| Crystal | Space group | Method | Bulk modulus B [GPa] |
|---|---|---|---|
| Cd<sub>3</sub>Hg<sub>2</sub>Se<sub>2</sub>Te<sub>3</sub> | Cm, monoclinic | MACE-MPA-0 (machine-learned potential) | 35 |
| NaLaHf<sub>2</sub>O<sub>6</sub> | R3, rhombohedral | DFT-PBEsol | 151 |
| KLaZr<sub>2</sub>O<sub>6</sub> | P4/mmm, tetragonal | MACE-MPA-0 (machine-learned potential) | 164 |
| ScIr<sub>2</sub>Al | Fm-3m, cubic | DFT (r2SCAN) | 213 |